formula & system & functional & remark & result \\
\hline
P at the Σ11 (113)[1-10] symmetric tilt grain boundary in fcc Cu & one solute atom per 0.85 nm² & r²SCAN & this method missed its lab check & solute segregation energy to the lowest-energy site from a substitutional site in bulk Cu (negative if bound) -0.25 eV \\
Zn at the coincidence interface of Cu(111) with Ti-terminated TiN(111) & most stable interstitial site, one solute atom per 0.66 nm², matched at 4:3 surface cells, rotated by 30°, TiN strained by -2.4% and -2.4% & r²SCAN & not checked against measurements; an idealized interface, with no sites tried inside the TiN & segregation energy from substitutional solution in bulk copper (negative when the solute is bound) 0.98 eV \\
Ru at the Cu(111)/3C-SiC(111) coincidence interface with Si-terminated SiC & solute at the most open of the Cu sites, 0.72 nm² of interface per solute, matching 13:9 surface unit cells, rotated 13.9°, SiC at -1.4% and -1.4% strain & r²SCAN & not checked against measurements; an idealized interface, with no sites tried inside the SiC & segregation energy from substitutional solution in bulk copper (negative when the solute is bound) -0.38 eV \\
Ru at the coincidence interface of Cu(111) with N-terminated WC-type TaN(0001) & one solute atom per 0.66 nm², matched at 4:3 surface cells, rotated by 30°, TaN strained by -0.6% and -0.6% & r²SCAN & not checked against measurements; an idealized interface, with no sites tried inside the TaN & solute segregation energy to the lowest-energy site from a substitutional site in bulk Cu (negative if bound) -0.24 eV \\
phosphorus at the coincidence-lattice interface of copper (111) with the (0001) face of β-phase Si3N4 & one solute atom per 0.50 nm², with Si3N4 strained -0.3% and -0.3% to fit a 9:1 surface-cell match at 0° rotation & r²SCAN & not checked against measurements; an idealized interface, with no sites tried inside the Si3N4 & solute segregation energy to the lowest-energy site from a substitutional site in bulk Cu (negative if bound) -0.52 eV \\
Pt at the coincidence interface of Cu(111) with bcc Ta(110) & solute coverage 1 atom per 0.78 nm², 14:10 coincidence cell, 10.2° rotation, Ta strained 3.1% and -2.7% & r²SCAN & not checked against measurements; an idealized interface, with no sites tried inside the Ta & solute segregation energy to the lowest-energy site from a substitutional site in bulk Cu (negative if bound) -0.73 eV \\